Computed values

- CrPtS4 (space group P2/m): rev-vdW-DF2 total magnetic moment per atom 0.40 Bohr magnetons per atom
- VMoO5 (space group P4/n), +2.4% biaxial strain in the (001) plane, other dimensions held: rev-vdW-DF2 nearest-neighbor distance averaged over all atoms 1.737 Å, minimum distance from V to its nearest neighbors 1.616 Å, maximum first-shell bond length around vanadium 1.616 Å
- SnGeSiN4 (space group I212121): PET-OMAD-S (machine-learned potential) bulk modulus B0 173 GPa
- NaTl-type LiCd (space group Fd-3m): PET-OMAD-S (machine-learned potential) bulk modulus B0 42 GPa